DFT results

formula	symmetry	theory	C44 [GPa]	isotropic Poisson ratio (VRH)	longitudinal sound velocity vl (polycrystalline) [km s⁻¹]	transverse wave speed cT in a polycrystalline solid [km s⁻¹]	θD from elastic constants [K]
Sc3In3GaN7	R3m	PET-OMAD-S (machine-learned potential)	102.6	0.255	7.123	4.088	598.7